Simulation summary

r²SCAN+rVV10 run on unsupported 6-cation-layer (100) slab cleaved from ferroelectric o-Hf₀.₅Zr₀.₅O₂ (Pca21), polar axis c, Hf and Zr in alternate planes, 1×2 cell, bare, doped with 1 La for Hf and 1 F for O per 51 Å² cell, dopants in the outermost cation layer at the face with the lower vacuum level before doping (remark: not checked against measurements; the doped film is only metastable) finished: shortest distance from La to F = 2.50 Å, mean change in the bond vectors far from the dopants = 0.01 Å